DFT results

| Compound | Space group | Functional | Energy relative to the composition-weighted average of In5P3Sb2 and Al5P3Sb2 in their Cm forms [meV atom⁻¹] |
|---|---|---|---|
| monoclinic Al3In2P3Sb2 | Cm, No. 8 | PBEsol | 18.01 |